Computed values

crystal	system	method	remark	surface-normal component of the infrared intensity per cell [km/mol]
(101) surface of α-cristobalite SiO2 with 4.9 Q³ silanols/nm²	band of the antisymmetric C-H stretch of CH3 bonded to C (4 modes per cell) at the reacting site after the step O-HfCl3* + iPrOH → O-HfCl2(OiPr)* + HCl (earlier: HfCl4 binds at O-H and loses Cl as HCl), 1.6 nm² surface cell	r²SCAN+rVV10	not checked against measurements; the product may have lower forms	27